DFT results

[r2SCAN+rVV10] unsupported 6-cation-layer (001) slab cleaved from ferroelectric o-Hf₀.₅Zr₀.₅O₂ (Pca21), polar axis: c, ordering: alternate Hf and Zr planes, adsorbates per 26 Å²: 1 OH⁻ on positive face, 1 H⁺ on negative face (remark: not checked against measurements): γ_surf (mean of both faces, relative to the crystal and free H2O at 0 K) = 1.47 J/m2, relative energy ΔE taking the bulk m-phase (P21/c) and isolated H₂O at 0 K as zero = 444.2 meV per cation, energy of the parent bulk crystal relative to the bulk monoclinic (P21/c) phase = 39.3 meV per cation
[PBEsol on r2SCAN+rVV10 geometries] a free-standing (-101) film of 7 cation layers cut from monoclinic (P21/c) HfO2, bare (remark: not checked against measurements): γ_surf (mean of both faces) = 1.50 J/m2, total energy relative to the bulk m-phase (P21/c) = 462.3 meV per cation, size of the vacuum-level shift from one face to the other = 0.00 eV
[HSE06 on r2SCAN+rVV10 geometries] substrate-free ZrO₂ film 5 cation layers thick, cut parallel to the (112) plane of the tetragonal P42/nmc crystal, pristine surface, fixed symmetry, indexed using lattice parameters 3.6, 3.6 and 5.2 Å (remark: not checked against measurements; keeps its phase only while its symmetry is held): γ_surf (mean of both faces) = 1.65 J/m2, total energy relative to the bulk m-phase (P21/c) = 856.7 meV per cation, size of the vacuum-level shift from one face to the other = 0.00 eV
[PBEsol on r2SCAN+rVV10 geometries] a free-standing (01-11) film of 6 cation layers cut from hexagonal (P-3m1) La2O3, indexed on a 3.9 × 3.9 × 6.1 Å cell, 2×1 cell, with 5 H2O taken up on each face per 55 Å² cell (remark: the same calculation in r2SCAN+rVV10 missed its lab check): γ_surf (mean of both faces, relative to the crystal and free H2O at 0 K) = -0.81 J/m2, total-energy change on adsorption per H₂O added to the pristine slab (negative if stabilizing) = -1.045 eV
[one-shot HSE06 on r2SCAN+rVV10 orbitals and geometries] 8-cation-layer α-Al₂O₃(0001) slab (corundum, R3̄c) in vacuum, reference cell for hkl: 4.8 × 4.8 × 13.0 Å, adsorbate loading per face: 2 H₂O per 20 Å² (remark: the same calculation in r2SCAN+rVV10 missed its lab check): γ_surf (mean of both faces, relative to the crystal and free H2O at 0 K) = -0.17 J/m2, total-energy change on adsorption per H₂O added to the pristine slab (negative if stabilizing) = -1.167 eV
[RPBE on rescaled PBEsol geometries] cubic NiAl [Pm3̄m], (3 1̄ 1) face, unreconstructed, vicinal to Al-ended (100), third lowest-energy edge termination in PBEsol at midway chemical potentials, whose least coordinated atom is Al with 4 neighbours, with 1 more Al atom per period than the crystal and its terraces would have (remark: not checked against measurements): γ_surf (chemical potentials midway between the pure elements' limits) = 2.40 J/m2
[rev-vdW-DF2] VSi2 [P6222], (10-13) surface, outer planes as cut: Si2/V/Si2/Si at depths of 0.0/0.3/0.6/0.9 Å (remark: not checked against measurements): γ_surf (at mid-range chemical potentials) = 2.51 J/m2, γ_surf (Si-poor limit) = 2.55 J/m2, γ_surf (Si-rich limit) = 2.47 J/m2
[r2SCAN+rVV10 on rescaled PBEsol geometries] (223)-oriented CoSi₂ surface, CaF₂ structure, non-reconstructed, cut off-axis from (111), complete Si–Co–Si sandwich atop each terrace, step-edge termination of minimum PBEsol energy midway between the Si-rich and Co-rich limits, fewest neighbors on Si (5), 1 more Si per edge repeat than bulk and terraces account for (remark: not checked against measurements): γ_surf (chemical potentials midway between the pure elements' limits) = 2.15 J/m2